crystal; case; method; remark; result
O-precovered W(110) (θ = 0.5 ML, threefold hollows, 2×1 structure); "tricarbonyl(trimethylenemethane)ruthenium adsorbed on a full inhibitor layer of aniline (bound by aniline → C6H6N* + ½ H2; 3.5 per nm²), less one molecule per cell,, 1.70 nm² of surface per supercell"; transition-state theory on optB88-vdW//r²SCAN+rVV10; "not checked against measurements; with estimated vibrations"; "Arrhenius activation energy of molecular desorption (250 °C) 1.02 eV; log10 of the rate constant of molecular desorption in s⁻¹ (150 °C) 5.4; log10 of the rate constant of molecular desorption in s⁻¹ (250 °C) 7.8; log10 of the rate constant of molecular desorption in s⁻¹ (350 °C) 9.3"
methyl-functionalized amorphous SiO2 (model of SiOCH) with 2.8 Si-CH3/nm² and 1.4 OH/nm²; bis(N,N'-diisopropylacetamidinato)manganese adsorbed, 1.45 nm² of surface per supercell; transition-state theory on r²SCAN+rVV10; "not checked against measurements; one patch of a glass that a learned potential made; the slab may have a lower form"; "Arrhenius activation energy of molecular desorption (250 °C) 1.01 eV; log10 of the prefactor of molecular desorption in s⁻¹ (250 °C) 20.1; log10 of the rate constant of molecular desorption in s⁻¹ (150 °C) 8.1; log10 of the rate constant of molecular desorption in s⁻¹ (250 °C) 10.4; log10 of the rate constant of molecular desorption in s⁻¹ (350 °C) 11.9; log10 of the rate constant of molecular desorption in s⁻¹ (450 °C) 13.0"
hydroxylated rutile SnO2(110), with 4.7 terminal OH and 4.7 bridging OH per nm²; tricarbonyl(trimethylenemethane)ruthenium adsorbed, 1.29 nm² of surface per supercell; transition-state theory on optB88-vdW//r²SCAN+rVV10; "not checked against measurements; sensitive to the slab's thickness"; "Arrhenius activation energy of molecular desorption (250 °C) 0.52 eV; log10 of the rate constant of molecular desorption in s⁻¹ (150 °C) 10.6; log10 of the rate constant of molecular desorption in s⁻¹ (250 °C) 11.8; log10 of the rate constant of molecular desorption in s⁻¹ (350 °C) 12.6"
amorphous Al2O3 with 7.2 OH per nm²; "MoCl5 adsorbed on a full inhibitor layer of phenylphosphonic acid (bound by PhPO3H2 + OH* → PC6H6O3* + H2O; 3.6 per nm²), 1.11 nm² cell"; transition-state theory on optB88-vdW//r²SCAN+rVV10; "not checked against measurements; one patch of a glass that a learned potential made; the slab has a lower form; with estimated vibrations"; "Arrhenius activation energy of molecular desorption (400 °C) 0.89 eV; log10 of the rate constant of molecular desorption in s⁻¹ (250 °C) 7.9; log10 of the rate constant of molecular desorption in s⁻¹ (400 °C) 9.9; log10 of the rate constant of molecular desorption in s⁻¹ (550 °C) 11.1"
a-InGaZnO4 with a surface OH coverage of 6.9 per nm²; MoOCl4 adsorbed, 1.16 nm² of surface per supercell; transition-state theory on HSE06-D3(BJ)//r²SCAN+rVV10; "not checked against measurements; includes a rearrangement of the surface; one patch of a glass that a learned potential made; the adsorbed molecule has a nearly broken bond; the slab has a lower form"; "Arrhenius activation energy of molecular desorption (250 °C) 2.66 eV; log10 of the rate constant of molecular desorption in s⁻¹ (150 °C) -14.0; log10 of the rate constant of molecular desorption in s⁻¹ (250 °C) -8.0; log10 of the rate constant of molecular desorption in s⁻¹ (350 °C) -3.8; log10 of the rate constant of molecular desorption in s⁻¹ (450 °C) -0.9"
clean (0001) surface of ruthenium; "H2O adsorbed on a full inhibitor layer of butanoic acid (bound by nPrCOOH → C4H7O2* + ½ H2; 6.3 per nm²), 1.57 nm² of surface per supercell"; transition-state theory on rev-vdW-DF2//r²SCAN+rVV10; "r2SCAN+rVV10 missed its lab check on layers' densities and losses; includes a rearrangement of the surface"; "Arrhenius activation energy of molecular desorption (250 °C) 0.69 eV; log10 of the rate constant of molecular desorption in s⁻¹ (150 °C) 9.0; log10 of the rate constant of molecular desorption in s⁻¹ (250 °C) 10.6; log10 of the rate constant of molecular desorption in s⁻¹ (350 °C) 11.7; log10 of the rate constant of molecular desorption in s⁻¹ (450 °C) 12.4"
a-MoO3 with 4.1 OH/nm² (Mo native oxide model); Mo(C6H6)2 adsorbed, 1.46 nm² of surface per supercell; transition-state theory on r²SCAN+rVV10; "not checked against measurements; a structure isn't fully relaxed; one patch of a glass that a learned potential made"; "Arrhenius activation energy of molecular desorption (250 °C) 2.26 eV; log10 of the prefactor of molecular desorption in s⁻¹ (250 °C) 17.5; log10 of the rate constant of molecular desorption in s⁻¹ (150 °C) -9.4; log10 of the rate constant of molecular desorption in s⁻¹ (250 °C) -4.3; log10 of the rate constant of molecular desorption in s⁻¹ (350 °C) -0.8; log10 of the rate constant of molecular desorption in s⁻¹ (450 °C) 1.7"
amorphous Si3N4 with 4.3 NH2 and 4.3 NH per nm²; bis(cyclopentadienyl)nickel adsorbed, 1.16 nm² cell; transition-state theory on r²SCAN+rVV10; "not checked against measurements; one patch of a glass that a learned potential made; the slab has a lower form"; "Arrhenius activation energy of molecular desorption (250 °C) 0.60 eV; log10 of the prefactor of molecular desorption in s⁻¹ (250 °C) 16.4; log10 of the rate constant of molecular desorption in s⁻¹ (150 °C) 9.1; log10 of the rate constant of molecular desorption in s⁻¹ (250 °C) 10.5; log10 of the rate constant of molecular desorption in s⁻¹ (350 °C) 11.5; log10 of the rate constant of molecular desorption in s⁻¹ (450 °C) 12.1"
pristine (100) surface of TiN; "tricarbonyl(trimethylenemethane)ruthenium adsorbed on a full inhibitor layer of 1,3-dimethylimidazol-2-ylidene (bound by IMe → C5H7N2* + ½ H2; 3.4 per nm²), less one molecule per cell,, 1.78 nm² of surface per supercell"; transition-state theory on r²SCAN+rVV10; "not checked against measurements; with estimated vibrations"; "Arrhenius activation energy of molecular desorption (250 °C) 0.71 eV; log10 of the prefactor of molecular desorption in s⁻¹ (250 °C) 17.6; log10 of the rate constant of molecular desorption in s⁻¹ (150 °C) 9.1; log10 of the rate constant of molecular desorption in s⁻¹ (250 °C) 10.7; log10 of the rate constant of molecular desorption in s⁻¹ (350 °C) 11.8"
bare noncrystalline HfO2; "bis(ethylcyclopentadienyl)ruthenium adsorbed on a full inhibitor layer of (dimethylamino)trimethylsilane (bound by SiMe3(NMe2) → SiC3H9* + C2H6N*; 0.8 per nm²), 1.19 nm² of surface per supercell"; transition-state theory on r²SCAN+rVV10; "not checked against measurements; one patch of a glass that a learned potential made; with estimated vibrations"; "Arrhenius activation energy of molecular desorption (250 °C) 1.01 eV; log10 of the prefactor of molecular desorption in s⁻¹ (250 °C) 18.2; log10 of the rate constant of molecular desorption in s⁻¹ (150 °C) 6.1; log10 of the rate constant of molecular desorption in s⁻¹ (250 °C) 8.5; log10 of the rate constant of molecular desorption in s⁻¹ (350 °C) 10.0"
bare Cu(111); "RuO4 adsorbed on a full inhibitor layer of thiophene (bound by thiophene → C4H3S* + ½ H2; 4.7 per nm²), less one molecule per cell,, 1.48 nm² cell"; transition-state theory on r²SCAN+rVV10; "not checked against measurements; with estimated vibrations"; "Arrhenius activation energy of molecular desorption (250 °C) 3.68 eV; log10 of the prefactor of molecular desorption in s⁻¹ (250 °C) 17.0; log10 of the rate constant of molecular desorption in s⁻¹ (150 °C) -26.9; log10 of the rate constant of molecular desorption in s⁻¹ (250 °C) -18.5; log10 of the rate constant of molecular desorption in s⁻¹ (350 °C) -12.8"
amorphous WO3 with an OH density of 4.1 nm⁻², as a model of native W oxide; (1-ethyl-1,4-cyclohexadiene)(ethylbenzene)ruthenium adsorbed, 1.46 nm² of surface per supercell; transition-state theory on HSE06-D3(BJ)//r²SCAN+rVV10; "not checked against measurements; an electron probably moves on adsorption; crowded by its periodic images; its electronic state is in doubt; one patch of a glass that a learned potential made; the adsorbed molecule is an ion"; "Arrhenius activation energy of molecular desorption (250 °C) 1.03 eV; log10 of the rate constant of molecular desorption in s⁻¹ (150 °C) 5.6; log10 of the rate constant of molecular desorption in s⁻¹ (250 °C) 8.0; log10 of the rate constant of molecular desorption in s⁻¹ (350 °C) 9.5; log10 of the rate constant of molecular desorption in s⁻¹ (450 °C) 10.7"
clean CoSi2(111) terminated by a Si-Co-Si trilayer; "tricarbonyl(trimethylenemethane)ruthenium adsorbed on a full inhibitor layer of aniline (bound by aniline → C6H6N* + H*; 3.6 per nm²), 1.10 nm² of surface per supercell"; transition-state theory on r²SCAN+rVV10; "not checked against measurements; with estimated vibrations"; "Arrhenius activation energy of molecular desorption (250 °C) 0.52 eV; log10 of the prefactor of molecular desorption in s⁻¹ (250 °C) 17.6; log10 of the rate constant of molecular desorption in s⁻¹ (150 °C) 11.4; log10 of the rate constant of molecular desorption in s⁻¹ (250 °C) 12.6"
bare cubic TaN(100), distorted; trimethoxy(propyl)silane adsorbed, 1.54 nm² of surface per supercell; transition-state theory on optB88-vdW//r²SCAN+rVV10; "not checked against measurements; a structure isn't fully relaxed; its electronic state is in doubt; the ideal slab's distortion is peculiar to this cell"; "Arrhenius activation energy of molecular desorption (250 °C) 2.94 eV; log10 of the rate constant of molecular desorption in s⁻¹ (150 °C) -13.2; log10 of the rate constant of molecular desorption in s⁻¹ (250 °C) -6.5; log10 of the rate constant of molecular desorption in s⁻¹ (350 °C) -1.9; log10 of the rate constant of molecular desorption in s⁻¹ (450 °C) 1.3"
clean (0001) surface of cobalt; "dicarbonyl(cyclopentadienyl)cobalt adsorbed on a full inhibitor layer of (dimethylamino)trimethylsilane (bound by SiMe3(NMe2) → SiC5H14N* + ½ H2; 2.0 per nm²), 1.47 nm² of surface per supercell"; transition-state theory on r²SCAN+rVV10; "not checked against measurements; with estimated vibrations"; "Arrhenius activation energy of molecular desorption (250 °C) 1.78 eV; log10 of the prefactor of molecular desorption in s⁻¹ (250 °C) 18.7; log10 of the rate constant of molecular desorption in s⁻¹ (150 °C) -2.6; log10 of the rate constant of molecular desorption in s⁻¹ (250 °C) 1.5; log10 of the rate constant of molecular desorption in s⁻¹ (350 °C) 4.3"
clean (111) surface of platinum; "H2O adsorbed on a full inhibitor layer of ethanol (bound by EtOH → C2H5O* + ½ H2; 4.2 per nm²), 1.67 nm² of surface per supercell"; transition-state theory on optB88-vdW//r²SCAN+rVV10; r2SCAN+rVV10 missed its lab check on layers' densities and losses; "Arrhenius activation energy of molecular desorption (250 °C) 0.58 eV; log10 of the rate constant of molecular desorption in s⁻¹ (150 °C) 9.3; log10 of the rate constant of molecular desorption in s⁻¹ (250 °C) 10.6; log10 of the rate constant of molecular desorption in s⁻¹ (350 °C) 11.5; log10 of the rate constant of molecular desorption in s⁻¹ (450 °C) 12.1"
a-Si2N2O with mixed termination (1.7 NH2 + 3.4 OH + 3.4 NH per nm²); (1-ethyl-1,4-cyclohexadiene)(ethylbenzene)ruthenium adsorbed, 1.18 nm² of surface per supercell; transition-state theory on optB88-vdW//r²SCAN+rVV10; "not checked against measurements; one patch of a glass that a learned potential made; the slab has a lower form"; "Arrhenius activation energy of molecular desorption (250 °C) 1.06 eV; log10 of the rate constant of molecular desorption in s⁻¹ (150 °C) 5.6; log10 of the rate constant of molecular desorption in s⁻¹ (250 °C) 8.1; log10 of the rate constant of molecular desorption in s⁻¹ (350 °C) 9.7; log10 of the rate constant of molecular desorption in s⁻¹ (450 °C) 10.8"
hydroxylated monoclinic ZrO2 (-111) surface with a bridging OH density of 4.5 nm⁻²; "MoCl5 adsorbed on a full inhibitor layer of ethanol (bound by EtOH + OH* → C2H5O* + H2O; 4.5 per nm²), 1.33 nm² of surface per supercell"; transition-state theory on r²SCAN+rVV10; "not checked against measurements; with estimated vibrations"; "Arrhenius activation energy of molecular desorption (400 °C) 0.50 eV; log10 of the prefactor of molecular desorption in s⁻¹ (400 °C) 16.5; log10 of the rate constant of molecular desorption in s⁻¹ (250 °C) 11.7; log10 of the rate constant of molecular desorption in s⁻¹ (400 °C) 12.8"
Si(100)-(2×1), with one H on each dimer atom; bis(cyclopentadienyl)nickel adsorbed, 1.18 nm² cell; transition-state theory on HSE06-D3(BJ)//r²SCAN+rVV10; not checked against measurements; "Arrhenius activation energy of molecular desorption (250 °C) 0.49 eV; log10 of the rate constant of molecular desorption in s⁻¹ (150 °C) 10.2; log10 of the rate constant of molecular desorption in s⁻¹ (250 °C) 11.3; log10 of the rate constant of molecular desorption in s⁻¹ (350 °C) 12.1; log10 of the rate constant of molecular desorption in s⁻¹ (450 °C) 12.6"
hydroxylated h-La2O3(0001) with 10.0 OH nm⁻²; "MoO2Cl2 adsorbed on a full inhibitor layer of aniline (bound by aniline + OH* → C6H6N* + H2O; 3.3 per nm²), less one molecule per cell,, 1.20 nm² of surface per supercell"; transition-state theory on HSE06-D3(BJ)//r²SCAN+rVV10; "not checked against measurements; the slab has a lower form; the surface has many forms, and lower ones may exist; with estimated vibrations"; "Arrhenius activation energy of molecular desorption (400 °C) 1.60 eV; log10 of the rate constant of molecular desorption in s⁻¹ (250 °C) 3.0; log10 of the rate constant of molecular desorption in s⁻¹ (400 °C) 6.4; log10 of the rate constant of molecular desorption in s⁻¹ (550 °C) 8.6"
OH-terminated disordered RuO2 layer on Ru(0001) at 3.8 OH/nm², modelling native ruthenium oxide; "HfCl4 adsorbed on a full inhibitor layer of pyridine (bound by pyridine → pyridine*; 1.9 per nm²), 1.57 nm² of surface per supercell"; transition-state theory on rev-vdW-DF2//r²SCAN+rVV10; "not checked against measurements; its electronic state is in doubt; one patch of a glass that a learned potential made; the reference layer relaxed to a lower form; with estimated vibrations"; "Arrhenius activation energy of molecular desorption (250 °C) 2.41 eV; log10 of the rate constant of molecular desorption in s⁻¹ (150 °C) -10.0; log10 of the rate constant of molecular desorption in s⁻¹ (250 °C) -4.5; log10 of the rate constant of molecular desorption in s⁻¹ (350 °C) -0.8"
clean (110) surface of molybdenum; "MoF6 adsorbed on a full inhibitor layer of butylphosphonic acid (bound by BuPO3H2 → PC4H10O3* + ½ H2; 5.9 per nm²), 1.54 nm² of surface per supercell"; transition-state theory on rev-vdW-DF2//r²SCAN+rVV10; "not checked against measurements; each molecule is taken to wait as the bound ion; the adsorbed precursor is ionized, so this holds only at about one per cell; with estimated vibrations"; "Arrhenius activation energy of molecular desorption (400 °C) 1.15 eV; log10 of the rate constant of molecular desorption in s⁻¹ (250 °C) 4.2; log10 of the rate constant of molecular desorption in s⁻¹ (400 °C) 6.7; log10 of the rate constant of molecular desorption in s⁻¹ (550 °C) 8.2"
hydroxylated wurtzite ZnO(0001) (5.6 bridging OH/nm²); MoF6 adsorbed, 1.08 nm² of surface per supercell; transition-state theory on ωB97M-V//r²SCAN+rVV10; "not checked against measurements; includes a rearrangement of the surface; the polar slab has an unscreened field"; "Arrhenius activation energy of molecular desorption (250 °C) 3.25 eV; log10 of the rate constant of molecular desorption in s⁻¹ (150 °C) -21.4; log10 of the rate constant of molecular desorption in s⁻¹ (250 °C) -13.9; log10 of the rate constant of molecular desorption in s⁻¹ (350 °C) -8.9; log10 of the rate constant of molecular desorption in s⁻¹ (450 °C) -5.3"